Simulation summary

low-density amorphous InGaZnO4 (5.24 g/cm³), 24 Zn atoms, defect-free, quenched sample 8; LAK on r²SCAN geometries (remark: such values missed their lab check; a learned potential made the glass); average magnitude of the ⁶⁷Zn quadrupole coupling constant C_Q over all Zn atoms: 26.6 MHz; mean zinc-67 quadrupolar coupling magnitude C_Q for the 22 atoms with 4 oxygen nearest neighbours: 24.0 MHz
gas-phase protonolysis TS for WF6 + (CH3)3CNH2 → W((CH3)3CNH)F5 + HF, singlet path; ωB97X-D3(BJ); d(H–F) of the forming bond: 1.02 Å; Mayer bond order of the forming H-F bond: 0.72
hydroxylated m-HfO2(-111), OH_t = 2.3 nm⁻² and OH_br = 2.3 nm⁻² (t = terminal, br = bridging), reaction O-Hf(NMe2)3* → O-HfH(NMe2)2* + MeN=CH2 (β-hydride elimination; following O-H* + Hf(NMe2)4 → O-Hf(NMe2)3* + HNMe2; the grafted Hf is bonded to two O of the surface), 1.31 nm² cell; transition-state theory on RPBE//r²SCAN+rVV10 (remark: not checked against measurements; the products lie above the transition state; the saddle may be that of another motion); log10(k/s⁻¹) at 100 °C: -14.8; log10(k/s⁻¹) at 200 °C: -9.0; log10(k/s⁻¹) at 300 °C: -5.3; log10(k/s⁻¹) at 400 °C: -2.6
ordered Hf0.5Zr0.5O2 in Pc, complex formed by W replacing Hf and a Hf-site vacancy, polar orthorhombic phase, Hf and Zr in alternate (001) planes, charge -2; r2SCAN (remark: such values missed their lab check); initial-state ΔBE(O 1s) vs. defect-free crystal (single atom at r = 4.2 Å from defect center): -0.82 eV
tetragonal (P42/nmc) Hf0.5Zr0.5O2 with Zn on 9.38% of the cation sites and compensating vacancies on 4.69% of the O sites, stress-free, one quasi-random Zr15Hf14Zn3O61 cell; r2SCAN (remark: not checked against measurements; the tetragonal cell is distorted, and is tetragonal only on average); direction-averaged optical permittivity: 4.77
reaction TiCpCl3* → TiCpCl2* + Cl* on Si-terminated C49-TiSi2(021) (axes a < c < b); harmonic transition-state theory on rev-vdW-DF2 (remark: this method missed its lab check on barriers; the surface itself rearranges; DFT didn't follow the whole path); lg(k_rev/s⁻¹) at 300 °C, site-normalised, unit coverages: -4.3
lone N ad-atom directly on AlN(10-10), with no layer in between; PBEsol (remark: the same calculation in r2SCAN+rVV10 missed its lab check on barriers; assumes that the spin changes freely along the path); hopping diffusion barrier E_hop along the lowest-barrier direction: 2.101 eV
w-ZnO:Ca with Ca at 8.33% of cation sites, (0001) film at -2% biaxial strain, one quasi-random Zn44Ca4O48 cell; r²SCAN+rVV10; density: 5.550 g/cm³; effective polar-mode frequency perpendicular to the c-axis: 411 cm-1; effective polar phonon frequency along c: 399 cm-1
Ta2Se8I in I422, r2SCAN structure; HSE06 + Boltzmann transport with a constant mean free path (remark: the same calculation in r2SCAN missed its lab check; without dispersion, so weakly bound layers or chains may lie too far apart; this method found a gap on its coarse mesh, which may be false; the mean Hall coefficient's sign depends on the scattering that is assumed; may not be converged; so anisotropic that a polycrystal's value can lie far from the mean; numerically unsure, as it hardly conducts in one direction); ordinary RH (B ∥ a, B → 0, 295 K): 222 ×10⁻¹⁰ m³/C; low-field ordinary Hall coefficient RH at 295 K for B ∥ c: 1760 ×10⁻¹⁰ m³/C; direction-averaged ordinary low-field Hall coefficient RH at 295 K (negative for electrons): 734 ×10⁻¹⁰ m³/C
Mo(110) + 3.6 F/nm² (adsorbed on the bare surface), reaction 1/2 F2(g) → F(surface), 0.84 nm² cell; RPBE//r²SCAN+rVV10 (remark: r2SCAN+rVV10 missed its lab check); cumulative average reaction energy up to this coverage, starting from zero: -3.69 eV; ΔEr averaged over the coverage interval starting at 1.2 nm⁻² and ending at this coverage: -3.73 eV
gaseous OsF5, name: osmium pentafluoride; B2GP-PLYP-D3(BJ)//ωB97X-D3(BJ) (remark: not checked against measurements); vertical ionization potential: 11.56 eV; adiabatic ionization potential: 11.07 eV; electron affinity at the fixed neutral geometry: 3.43 eV; adiabatic EA: 4.05 eV; anion VDE: 4.97 eV
bare Cu(111), ordered monolayer of the phosphonic acid C4H11O3P (R-PO(OH)2 → RPO3H* + ½ H2, R = butyl), 3.64 molecules per nm², 1 per cell; BEEF-vdW on rev-vdW-DF2 geometries (remark: not checked against measurements); monolayer formation energy per molecule from the uncoated substrate and the vapor (negative values favorable): -1.04 eV; work function of the unfunctionalized surface: 4.99 eV
an uncharged 180° domain wall in an NbOI2-type monolayer of NbOI2, at +4% strain along the metal-oxygen chain axis with the other axis held, started within a pair of chains, two walls per 2 cells; LDA (remark: not checked against measurements; the wall may be at a saddle, and functionals differ widely); DW energy EDW (negative if the striped state is preferred): 1.28 meV/Å; peak polar displacement between the walls normalised to that of the uniformly polarised layer: 0.99
gaseous SiI(OMe)3, name: iodotrimethoxysilane; binary-encounter-Bethe (BEB) theory on Hartree-Fock orbitals with an ωB97M-V threshold (remark: not checked against measurements); total EI cross section (70 eV): 19.6 Å²; total EI cross section (100 eV): 19.2 Å²; total EI cross section (200 eV): 15.4 Å²; total EI cross section (500 eV): 9.12 Å²; total EI cross section (1000 eV): 5.55 Å²
Zn in place of one Si atom 3.0 Å below the Si-terminated NiSi2(111) surface; rev-vdW-DF2; height of Zn relative to the top atomic plane of the clean surface: -3.03 Å; Zn displacement from the ideal lattice site: 0.01 Å; Zn–Ni nearest-neighbour distance: 2.44 Å; Zn–Si nearest-neighbour distance: 2.69 Å; Bader charge on Zn: 0.33 e; max. host atom displacement: 0.13 Å
silicon (100)-(2×1) with a single bromine on each dimer atom, etch step (*Si)2(*SiBr)SiBr + H(g) → Si-H-Si, with the radical bridging the two atoms whose bond has parted (H• breaking the Si-Si back bond), 1.18 nm² cell; r²SCAN+rVV10; zero-point correction to the adsorption energy before reaction: 0.03 eV; zero-point vibrational energy correction to the reaction energy, separated reactants to product: 0.16 eV
MoBr4 on the Mo/Si-terminated (110) surface of tetragonal MoSi2; detailed balance with unit sticking on RPBE//rev-vdW-DF2 (remark: the same calculation in rev-vdW-DF2 missed its lab check on binding energies); log10 k_des(200 °C) in s⁻¹: -16.3; log10 k_des(300 °C) in s⁻¹: -10.3; log10 k_des(400 °C) in s⁻¹: -6.0
ZnO (wurtzite), Mg content 50% of all cation sites, adjacent basal planes filled in turn by Mg, stress-free, Zn24Mg24O48 cell, lowest unconstrained path found for polarization reversal in 48 formula units; HSE06 on r²SCAN+rVV10 geometries; calculated bandgap (at the transition state): 3.6 eV
the reaction SiH4* + F* → SiH3* + HF* on Si-terminated MnP-type RhSi(011) (axes b < a < c); harmonic transition-state theory on optB88-vdW//rev-vdW-DF2 (remark: the same calculation in rev-vdW-DF2 missed its lab check on barriers; only an estimate, as no saddle converged); log10(kf/s⁻¹) at 200 °C, per site at unit coverages: 1.0; log10(kf/s⁻¹) at 300 °C, per site at unit coverages: 3.0; log10(kf/s⁻¹) at 400 °C, per site at unit coverages: 4.3; lg(k_rev/s⁻¹) at 300 °C, site-normalised, unit coverages: 8.6
an isolated pair of neutral Cr and Re atoms, lowest electronic state found, head-on collision, by centre-of-mass energy; scalar-relativistic CCSD(T) (remark: not checked against measurements; lacks spin-orbit coupling, which matters here); minimum approach distance at an energy of 10 eV: 1.410 Å; minimum approach distance at an energy of 30 eV: 1.249 Å
single O2 molecule in an interstitial position in amorphous In2O3, at a site beside a void where it rests at charge 0 as a triplet O2 molecule, with O bonded to no metal, and O bonded to no metal; DD-PBE0 (remark: a learned potential made the glass; not checked against measurements, and a related check on crystals missed; one site in one model; includes a lasting rearrangement of the glass); U_eff: -0.50 eV
anatase cell of 12 TiO2 units in which magnesium replaces 1 of the titanium atoms and 1 oxygen atom is missing, lowest arrangement found, stress-free, space group P1; r²SCAN+rVV10 (remark: not checked against measurements); average Ti–ligand bond length: 1.926 Å; smallest nearest-neighbor distance around Ti: 1.783 Å; Ti effective coordination number: 5.6; maximum deviation of titanium from its ideal crystallographic position: 0.34 Å; average Mg–ligand bond length: 1.987 Å; smallest nearest-neighbor distance around Mg: 1.939 Å
product complex of the gas-phase reaction Al(CH3CH(CH3)O)(CH3)2 + SiH(OSiH3)3 → AlH(CH3CH(CH3)O)(CH3) + Si(CH3)(OSiH3)3, singlet; second reactant: a molecular model of a hydride; surface modeled: silica; ωB97X-D3(BJ); entropy relative to the separated reactants at 298 K and 1 bar: -232.0 J/(mol K); Al–O distance for the extra bond between the two reactants: 1.87 Å; Mayer bond order (MBO) of the additional Al–O bond linking the reactants: 0.59; O–Si distance for the extra bond between the two reactants: 1.94 Å; Mayer bond order (MBO) of the additional O–Si bond linking the reactants: 0.55; Hirshfeld partial charge summed over the first reactant's atoms: 0.17 e
zinc-blende Ge0.5Si0.5 in F-43m, Mn replacing Ge; r²SCAN with HSE06 band edges (remark: this method missed its lab check on levels); ZPL energy for hole capture by the -1 charge state: 0.57 eV
ruthenium (Ru) in Fm-3m, Mn on Ru's site at the coherent twin boundary on (111); PBEsol on r²SCAN geometries (remark: not checked against measurements; this method finds another magnetic state); ΔE_seg (site adjacent to the fault plane, nearest position, negative = segregation favored): -0.036 eV; E_seg at the most stable site near the fault, negative for binding: -0.037 eV
gas-phase dissociation InMe2(NH3)⁻ (in loosely held pieces) → InMe2⁻ + NH3; ωB97M-V//ωB97X-D3(BJ) (remark: not checked against measurements); ΔE of dissociation at 0 K: 0.18 eV
methyl-terminated amorphous SiO2 (model SiOCH, 2.8 Si-CH3 nm⁻² and 1.4 OH nm⁻²) with MoF6 chemisorbed via O-H* + MoF6 → O-MoF5* + HF, reaction MoF5* + H2 → MoHF4* + HF, 1.45 nm² cell, gas at 10 Pa; transition-state theory on HSE06-D3(BJ)//r²SCAN+rVV10 (remark: not checked against measurements; one patch of a glass that a learned potential made; the slab may have a lower form); log10 of the net rate per site in s⁻¹ at 150 °C, ignoring competing reactions: -16.3; log10 of the net rate per site in s⁻¹ at 250 °C, ignoring competing reactions: -12.8; log10 of the net rate per site in s⁻¹ at 350 °C, ignoring competing reactions: -10.4; log10 of the net rate per site in s⁻¹ at 450 °C, ignoring competing reactions: -8.6
polar orthorhombic Hf0.5Zr0.5O2 (space group 29) with a cation-site Ti fraction of 12.5%, stress-free, one quasi-random Hf14Zr14Ti4O64 cell; HSE06 (remark: not checked against measurements); lattice constant a: 5.275 Å; cell parameter b: 5.002 Å; c-axis lattice parameter: 5.051 Å
In-Zn-O in the amorphous phase (In:Zn at. ratio 5:1), Zn atom (bonded to 4 O; 2.63 Å from the defect) at interstitial H (charge +1; as a hydroxyl; nearest metals Zn at 2.6 Å, In at 2.7 Å, Zn at 2.8 Å, In at 2.9 Å and In at 3.2 Å); LAK on r²SCAN geometries (remark: such values missed their lab check; a learned potential made the glass); ⁶⁷Zn quadrupolar coupling constant C_Q: -16.4 MHz
a 6-atom Rh cluster on bare NiAl(110), lowest form found, unreacted with the surface; r²SCAN+rVV10 (remark: this method missed its lab check; a larger cell may hold a lower, longer shape); energy gain per atom on clustering of isolated adatoms (positive if clustering is favourable): 0.48 eV; energy cost of splitting off one atom as an isolated adatom: 0.82 eV; E/atom above the bulk metal: 0.71 eV; Eb/n relative to isolated gas-phase atoms (positive = bound): 5.08 eV; E_4 + E_2 − EN (adsorbed clusters, N the total number of atoms): 1.17 eV; E_3 + E_3 − EN (adsorbed clusters, N the total number of atoms): 0.98 eV
non-crystalline AlOF, reaction AlCl* + 2 F* → Al vacancy + AlF2Cl(g) at a top Al atom (originally bonded to 4 F and 2 O), in a rebuilt form of the surface, 1.39 nm² cell; ωB97M-V//r²SCAN+rVV10 (remark: not checked against measurements; one site of one small amorphous model); desorption energy of the etching product: 5.43 eV
the reaction NH3* + F* → NH2* + HF* on Rh(111) precovered with 6.0 N per nm², 1.01 nm² cell; harmonic transition-state theory on optB88-vdW//rev-vdW-DF2 (remark: the same calculation in rev-vdW-DF2 missed its lab check on clean surfaces' barriers; the layer has a lower arrangement that the search missed; a lower minimum lies just before the saddle); log10(kf/s⁻¹) at 200 °C, per site at unit coverages: 3.5; log10(kf/s⁻¹) at 300 °C, per site at unit coverages: 5.1; log10(kf/s⁻¹) at 400 °C, per site at unit coverages: 6.2